{"formula": "L12 Pt3Zn", "sg": "Pm-3m", "xc": "rev-vdW-DF2", "shortest Pt-Pt distance [Å]": 2.766, "shortest Pt-Zn distance [Å]": 2.766}
{"formula": "orthorhombic PtSi", "xc": "rev-vdW-DF2", "shortest Pt-Pt distance [Å]": 2.908, "shortest Pt-Si distance [Å]": 2.431, "shortest Si-Si distance [Å]": 2.897}